First-principles data

| crystal | space group | case | functional | remark | result |
|---|---|---|---|---|---|
| amorphous Ga-Zn oxide (Ga:Zn = 5:1) | - | Ga atom (with a share of the trapped electrons; neighbours O at 1.86, 1.93 and 1.94 Å; nearest metal Ga at 2.51 Å; 2.6 Å from the defect) at interstitial H (charge -1; as a hydroxyl; nearest metals Zn at 2.5 Å, Ga at 2.5 Å, Ga at 2.5 Å, Ga at 2.6 Å and Ga at 2.8 Å) | HSE06 ΔSCF on r2SCAN geometries | not checked against measurements; a learned potential made the glass; metals trap two of the electrons; includes a lasting rearrangement of the glass; without the cell's charged background, about 0.2 eV higher per unit of positive charge | Ga 2p chemical shift in binding energy, referenced to the average of all Ga sites in the defect-free film -0.21 eV |
| amorphous In-Ga-Zn oxide (In:Ga:Zn = 3:2:1) | - | Ga atom (with a share of the trapped electrons; neighbours O at 1.89, 1.90 and 1.90 Å; nearest metal Zn at 2.65 Å; 2.68 Å from the defect) at interstitial H (charge -1; as a hydroxyl; nearest metals In at 2.6 Å, In at 2.6 Å, Ga at 2.7 Å, In at 2.7 Å and Ga at 3.0 Å) | r2SCAN ΔSCF | not checked against measurements; a learned potential made the glass; it may ionize in a larger cell; metals trap two of the electrons, and in HSE06 such forms are almost never as stable as charge +1; without the cell's charged background, about 0.2 eV higher per unit of positive charge | Ga 2p chemical shift in binding energy, referenced to the average of all Ga sites in the defect-free film -1.29 eV |
| a-InGaO (In:Ga = 1:5) | - | Ga atom (neighbours O at 1.86, 1.89 and 1.92 Å; H at 1.56 Å; nearest metal In at 3.12 Å; 1.56 Å from the defect) at an O vacancy holding one H (charge +1; as H on metal; the missing O was bonded to 1 In and 2 Ga; nearest metals Ga at 1.8 Å, In at 2.3 Å, Ga at 3.0 Å, Ga at 3.6 Å and Ga at 3.7 Å) | HSE06 ΔSCF on r2SCAN geometries | not checked against measurements; a learned potential made the glass; includes a lasting rearrangement of the glass; without the cell's charged background, about 0.2 eV higher per unit of positive charge | Ga 2p chemical shift in binding energy, referenced to the average of all Ga sites in the defect-free film 0.00 eV |
| Ga2O3 in the amorphous phase | - | Ga atom (with a share of the trapped electrons; neighbours O at 1.88, 2.01, 2.04 and 2.34 Å; nearest metal Ga at 2.64 Å; 1.67 Å from the defect) at an O vacancy (charge 0; the missing O was bonded to 3 Ga; nearest metals Ga at 1.7 Å, Ga at 1.7 Å, Ga at 2.1 Å, Ga at 3.1 Å and Ga at 3.2 Å) | r2SCAN ΔSCF | not checked against measurements; a learned potential made the glass | Ga 2p chemical shift in binding energy, referenced to the average of all Ga sites in the defect-free film -0.79 eV |
| a-InGaO (In:Ga = 1:2) | - | Ga atom (neighbours O at 1.82, 1.88, 1.91 and 1.92 Å; nearest metal Ga at 2.99 Å; 2.25 Å from the defect) at an O vacancy (charge +2; the missing O was bonded to 3 Ga; nearest metals Ga at 2.0 Å, Ga at 2.1 Å, Ga at 2.2 Å, In at 3.2 Å and Ga at 3.7 Å) | r2SCAN ΔSCF | not checked against measurements; a learned potential made the glass; includes a lasting rearrangement of the glass; without the cell's charged background, about 0.2 eV higher per unit of positive charge | Ga 2p chemical shift in binding energy, referenced to the average of all Ga sites in the defect-free film 0.83 eV |
| zinc-blende GaP | F-43m | Ti on Ga's site, charge +1, atom: Ga with 4 P at 2.35 to 2.39 Å, 3.9 Å from the defect | r2SCAN ΔSCF | such values missed their lab check, which had only other elements; one k-point can split like atoms by about 0.3 eV | EB(Ga 2p) − EB(Ga 2p, perfect crystal) 0.31 eV; initial-state Ga 2p binding-energy shift with respect to the pristine crystal 0.33 eV; final-state contribution to the Ga 2p core-level shift relative to the perfect crystal -0.02 eV |
| amorphous Ga-Zn oxide (Ga:Zn = 2:1) | - | Ga atom (with a share of the trapped electrons; neighbours O at 1.85, 1.90 and 1.93 Å; nearest metal Ga at 2.53 Å; 3.07 Å from the defect) at an O vacancy holding one H (charge -1; as H on metal; the missing O was bonded to 2 Ga and 1 Zn; nearest metals Ga at 1.8 Å, Ga at 1.9 Å, Ga at 3.1 Å, Ga at 3.1 Å and Zn at 3.3 Å) | r2SCAN ΔSCF | not checked against measurements; a learned potential made the glass; metals trap two of the electrons; without the cell's charged background, about 0.2 eV higher per unit of positive charge | Ga 2p chemical shift in binding energy, referenced to the average of all Ga sites in the defect-free film -0.42 eV |
| amorphous In-Ga-Zn oxide (In:Ga:Zn = 2:3:1) | - | Ga atom (with a share of the trapped electrons; neighbours O at 1.87, 1.87 and 1.88 Å; nearest metal In at 2.66 Å; 1.64 Å from the defect) at an O vacancy (charge 0; the missing O was bonded to 2 In and 2 Ga; nearest metals Ga at 1.6 Å, In at 1.8 Å, In at 2.5 Å, Ga at 2.8 Å and Zn at 2.9 Å) | LAK ΔSCF on r2SCAN geometries | not checked against measurements; a learned potential made the glass | Ga 2p chemical shift in binding energy, referenced to the average of all Ga sites in the defect-free film -0.27 eV |
| a-InGaZnO (In:Ga:Zn = 10:1:1) | - | Ga atom (neighbours O at 1.91, 1.92, 1.99, 2.00 and 2.02 Å; nearest metal In at 3.01 Å), sample 6, generated by quenching, no defect introduced | HSE06 ΔSCF on r2SCAN geometries | not checked against measurements; a learned potential made the glass | Ga 2p chemical shift in binding energy, referenced to the average of all Ga sites in the defect-free film -0.01 eV |
| a-HfO2-coated a-InGa3Zn2O8 | - | Ga atom (bonded to 4 O at 1.76 to 1.89 Å; 2.8 Å from the defect's centre; 2.0 Å into the amorphous InGa3Zn2O8 from the interface) at an O vacancy with added F (charge +1; 1.1 Å into the amorphous InGa3Zn2O8 from the interface) in a stack | HSE06 ΔSCF | atoms' shifts narrowly missed their lab check; one small model of the interface; includes a wider rearrangement of the stack | Ga 2p binding energy shift with respect to the same atom without the defect 0.27 eV |
| a-GaZnO (Ga:Zn = 1:1) | - | Ga atom (neighbours O at 1.79, 1.84, 1.85 and 1.90 Å; nearest metal Ga at 3.08 Å; 2.46 Å from the defect) at interstitial H (charge +1; as a hydroxyl; nearest metals Ga at 2.4 Å, Ga at 2.5 Å, Zn at 2.8 Å, Zn at 2.8 Å and Ga at 3.0 Å) | LAK ΔSCF on r2SCAN geometries | not checked against measurements; a learned potential made the glass; without the cell's charged background, about 0.2 eV higher per unit of positive charge | Ga 2p chemical shift in binding energy, referenced to the average of all Ga sites in the defect-free film 0.26 eV |
| a-InGaZnO (In:Ga:Zn = 1:3:6) | - | Ga atom (with a share of the trapped electrons; neighbours O at 1.86, 1.87 and 1.88 Å; nearest metal Zn at 2.58 Å; 1.71 Å from the defect) at an O vacancy with one H 2.9 Å away (charge -1; as H on metal; the missing O was bonded to 1 Ga and 3 Zn; the metals nearest to the vacant site are Zn at 1.7 Å, Ga at 1.7 Å, Zn at 1.7 Å, Zn at 2.6 Å and Zn at 2.9 Å) | LAK ΔSCF on r2SCAN geometries | not checked against measurements; a learned potential made the glass; metals trap two of the electrons, and in HSE06 such forms are almost never as stable as charge +1; without the cell's charged background, about 0.2 eV higher per unit of positive charge | Ga 2p chemical shift in binding energy, referenced to the average of all Ga sites in the defect-free film -0.70 eV |
| InGaZnO4 in the amorphous phase | - | nearest metal to an H on metal at interstitial H (charge -1) | HSE06 ΔSCF on r2SCAN geometries | not checked against measurements; a learned potential made the glass; without the cell's charged background, about 0.2 eV higher per unit of positive charge; some sites aren't minima in HSE06; some sites include a lasting rearrangement of the glass; most sites probably have a lower form | Ga 2p BE shift vs. the defect-free film's Ga mean (average of 18 Ga sites) -0.19 eV; minimum Ga 2p core-level binding-energy shift over 18 Ga sites (relative to the Ga mean in the defect-free film) -0.52 eV; highest gallium 2p binding-energy shift among the 18 sites occupied by gallium, with that element's mean in the defect-free film taken as zero 0.50 eV; Ga 2p core-level binding energy shift relative to the Ga average in the defect-free film, averaged over the 8 sites bonded to 4 O and 1 H -0.23 eV |
| a-InGaZnO (In:Ga:Zn = 1:4:1) | - | Ga atom (with a share of the trapped electrons; neighbours O at 1.88, 1.95 and 1.95 Å; nearest metal In at 3.01 Å; 1.35 Å from the defect) at an O vacancy (charge 0; the missing O was bonded to 1 In and 2 Ga; nearest metals Ga at 1.3 Å, In at 1.9 Å, Ga at 2.0 Å, Zn at 3.3 Å and Ga at 3.4 Å) | LAK ΔSCF on r2SCAN geometries | not checked against measurements; a learned potential made the glass | Ga 2p chemical shift in binding energy, referenced to the average of all Ga sites in the defect-free film -0.44 eV |
| a-InGaO (In:Ga = 2:1) | - | Ga atom (neighbours O at 1.94, 1.95, 1.98, 1.98 and 1.99 Å; H at 1.83 Å; nearest metal In at 2.86 Å; 1.83 Å from the defect) at an O vacancy holding one H (charge +1; as H on metal; the missing O was bonded to 2 In and 1 Ga; nearest metals In at 1.9 Å, Ga at 2.0 Å, In at 2.5 Å, In at 3.4 Å and In at 3.4 Å) | LAK ΔSCF on r2SCAN geometries | not checked against measurements; a learned potential made the glass; without the cell's charged background, about 0.2 eV higher per unit of positive charge | Ga 2p chemical shift in binding energy, referenced to the average of all Ga sites in the defect-free film -0.33 eV |
| Si3N4/GaN structure with polar interfaces | - | Ga atom (bonded to 4 N at 1.84 to 2.03 Å; 1.8 Å from the defect's centre; 1.3 Å into the GaN from the interface at the N face (000-1) of GaN) at an N dangling bond (backed by three Ga) (charge -1; 0.8 Å into the GaN from the interface at the N face (000-1) of GaN) in a stack | r2SCAN ΔSCF on HSE06 geometries | atoms' shifts narrowly missed their lab check; one small model of the interface | Ga 2p binding energy shift with respect to the same atom without the defect -0.99 eV |
| a-SiO2-coated a-InGaZnO4 | - | Ga atom (bonded to 4 O at 1.81 to 1.89 Å; 2.2 Å from the defect's centre; 4.4 Å into the amorphous InGaZnO4 from the interface) at a Ga vacancy with added 2 H (charge -1; 2.4 Å into the amorphous InGaZnO4 from the interface) in a stack | HSE06 ΔSCF | atoms' shifts narrowly missed their lab check; one small model of the interface; includes a wider rearrangement of the stack; atoms move off their sites | ΔBE(Ga 2p) vs. the interior mean of defect-free amorphous InGaZnO4 -0.04 eV |
| Al0.25Ga0.75N grown pseudomorphically on GaN(0001) | - | Ga atom (bonded to 3 N at 1.95 to 2.00 Å; 1.9 Å from the defect's centre; 3.5 Å into the GaN from the interface at the Ga face (0001) of GaN) at an N vacancy (charge 0; spin moment 1 μB; 4.2 Å into the GaN from the interface at the Ga face (0001) of GaN) in a stack | HSE06 ΔSCF | atoms' shifts narrowly missed their lab check; one small model of the interface; the alloy is an ordered stand-in; the mean of any spin-split line | Ga 2p binding energy shift with respect to the same atom without the defect -0.23 eV |
| a-InGaZnO (In:Ga:Zn = 3:1:1) | - | Ga atom (neighbours O at 1.86, 1.87, 1.90 and 1.99 Å; nearest metal Zn at 3.14 Å), sample 8, generated by quenching, no defect introduced | r2SCAN ΔSCF | not checked against measurements; a learned potential made the glass | Ga 2p chemical shift in binding energy, referenced to the average of all Ga sites in the defect-free film -0.01 eV |
| aluminum nitride (AlN) | - | Ga substituting for Al adjacent to Hf substituting for Al, charge -1, atom: Ga with 3 N at 2.02 to 2.07 Å, part of the defect | r2SCAN ΔSCF | such values missed their lab check, which had only other elements | Ga 2p core-level binding energy shift relative to substitutional Ga on the Al site in charge state 0 -1.42 eV; initial-state contribution to the Ga 2p core-level shift relative to substitutional Ga on the Al site in charge state 0 -1.03 eV; core-hole screening contribution to the Ga 2p binding-energy shift with respect to substitutional Ga_Al with charge 0 -0.39 eV |
| HfO2 layer on the (0001) surface of GaN | - | Ga atom (bonded to 4 N at 1.90 to 1.98 Å; 1.9 Å from the defect's centre; 1.6 Å into the GaN from the interface at the N face (000-1) of GaN) at an N dangling bond (backed by three Ga) (charge -1; 0.9 Å into the GaN from the interface at the N face (000-1) of GaN) in a stack | HSE06 ΔSCF | atoms' shifts narrowly missed their lab check; one small model of the interface | EB(Ga 2p) − ⟨EB⟩(Ga 2p inside defect-free GaN) -0.68 eV |
| monoclinic zirconia | - | Ga substituting for Zr adjacent to Hf substituting for Zr, charge -1, atom: Ga with 6 O at 1.92 to 2.24 Å, part of the defect | PBEsol ΔSCF on r2SCAN geometries | such values missed their lab check, which had only other elements | Ga 2p core-level binding energy shift relative to substitutional Ga on the Zr site in charge state -1 0.01 eV |
| amorphous In-Ga-Zn oxide (In:Ga:Zn = 1:2:1) | - | Ga atom (neighbours O at 1.80, 1.84 and 1.92 Å; H at 1.59 Å; nearest metal Ga at 2.79 Å; 1.59 Å from the defect) at an O vacancy holding one H (charge -1; as H on metal; the missing O was bonded to 1 In and 2 Ga; nearest metals Ga at 1.9 Å, In at 2.0 Å, Ga at 2.5 Å, Zn at 2.7 Å and In at 3.1 Å) | HSE06 ΔSCF on r2SCAN geometries | not checked against measurements; a learned potential made the glass; metals trap two of the electrons, and in HSE06 such forms are almost never as stable as charge +1; includes a lasting rearrangement of the glass; without the cell's charged background, about 0.2 eV higher per unit of positive charge | Ga 2p chemical shift in binding energy, referenced to the average of all Ga sites in the defect-free film 0.11 eV |
| gallium nitride (GaN) | - | Li substituting for Ga adjacent to P substituting for N, charge -2, atom: Ga with 3 N at 1.96 Å and 1 P at 2.19 Å, 2.2 Å from the defect | r2SCAN ΔSCF | such values missed their lab check, which had only other elements | EB(Ga 2p) − EB(Ga 2p, perfect crystal) -1.02 eV; initial-state Ga 2p binding-energy shift with respect to the pristine crystal -0.78 eV; final-state contribution to the Ga 2p core-level shift relative to the perfect crystal -0.24 eV |